We ran r²SCAN+rVV10 on bis(dimethylamino)dimethylsilane adsorbed on amorphous WO3 with 4.1 × 10¹⁴ OH/cm² (model of W native oxide) (1.46 nm² cell) (remark: one patch of a glass that a learned potential made) and found that its minimum N(molecule)–W(surface) distance is 2.34 angstrom, its relative lengthening of the molecule's most elongated Si-N bond upon adsorption is 5 % and its Q_Bader(adsorbate) is 0.31 e.

When (3-aminopropyl)triethoxysilane adsorbed on bare (110) face of tungsten (1.13 nm² cell) is calculated with r²SCAN+rVV10, the minimum N(molecule)–W(surface) distance is 2.30 angstrom, the minimum O(molecule)–W(surface) distance is 2.31 angstrom and the Q_Bader(adsorbate) is -0.19 e.